Calculated properties

- YNiCuSi2 (space group I-4m2), neutral Cu-on-Ni antisite, 25-atom cell: HSE06 density of electronic states g(E) within roughly 0.4 eV on either side of the Fermi level 0.268 states/eV per atom
- Au2SrP (space group I-4m2), substitutional Te on the P site, site fraction 1/9: PBEsol density of electronic states g(E) within roughly 0.4 eV on either side of the Fermi level 0.378 states/eV per atom
- vanadium aluminium carbide MAX phase, substitutional Bi on the vanadium site, site fraction 1/16: HSE06 density of electronic states g(E) within roughly 0.4 eV on either side of the Fermi level 0.415 states/eV per atom
- TiNb2HfO8 (space group Pm): PBEsol density of electronic states g(E) within roughly 0.4 eV on either side of the Fermi level 0.235 states/eV per atom
- D022 NbAl3 (space group I4/mmm), Hf substituting for Al (site 1 of 2), 1 in 27: r2SCAN density of electronic states g(E) within roughly 0.4 eV on either side of the Fermi level 0.178 states/eV per atom
- Al2NiIr2MnTi2 (space group P-4m2), substitutional Ru on the Ir site (site 1 of 2), site fraction 1/8: r2SCAN density of electronic states g(E) within roughly 0.4 eV on either side of the Fermi level 0.443 states/eV per atom
- Ga3Mo3B (space group Imm2): HSE12s density of electronic states g(E) within roughly 0.4 eV on either side of the Fermi level 0.562 states/eV per atom
- Mn3MoCrV (space group I4/mmm): PBEsol density of electronic states g(E) within roughly 0.4 eV on either side of the Fermi level 1.317 states/eV per atom, DOS spin polarization near E_F 12.80 %, largest local spin magnetic moment μ_spin 0.376 μ_B
- Cu2Sb2Se5, neutral Se-on-Cu antisite in a sheet, 36-atom cell: PBEsol density of electronic states g(E) within roughly 0.4 eV on either side of the Fermi level 0.449 states/eV per atom
- Al13Ba7 (space group P-3m1): optPBE-vdW density of electronic states g(E) within roughly 0.4 eV on either side of the Fermi level 0.485 states/eV per atom
- Ag2Ca4Sr (space group P21/m): MS0 density of electronic states g(E) within roughly 0.4 eV on either side of the Fermi level 0.792 states/eV per atom
- MoTa7 (space group P2/m), neutral Mo antisite on the Ta site (site 2 of 4), periodic cell with 32 atoms: OFR2 density of electronic states g(E) within roughly 0.4 eV on either side of the Fermi level 1.188 states/eV per atom
- MoHfGe (space group P31m), substitutional W on the Hf site, site fraction 1/9: OFR2 density of electronic states g(E) within roughly 0.4 eV on either side of the Fermi level 0.806 states/eV per atom
- nickel(II) aluminate spinel, substitutional As on the Al site, 25% As-doped: vdW-DF2 density of electronic states g(E) within roughly 0.4 eV on either side of the Fermi level 0.301 states/eV per atom, DOS spin polarization near E_F -91.81 %, net spin magnetization integrated over the cell 3.963 μ_B, largest local spin magnetic moment μ_spin 1.597 μ_B
- 1T-titanium(IV) telluride (space group P-3m1), substitutional Bi on the Te site, site fraction 1/18: BEEF-vdW density of electronic states g(E) within roughly 0.4 eV on either side of the Fermi level 0.561 states/eV per atom
- NiMgCaGe2 (space group I-4m2), substitutional Sr on the Ca site, site fraction 1/5: HSE06 density of electronic states g(E) within roughly 0.4 eV on either side of the Fermi level 0.348 states/eV per atom